VASP (PBE) run on NV⁻ in 3C-SiC with back Sn+Sn+Sn at (−0.3, −0.3, −2)% strain finished: axial zero-field splitting (ZFS) constant D = 1540 MHz, isotropic part of the ¹³C hyperfine tensor at C1 = 64.9 MHz, anisotropic HFCC b of ¹³C at C1 = 20.8 MHz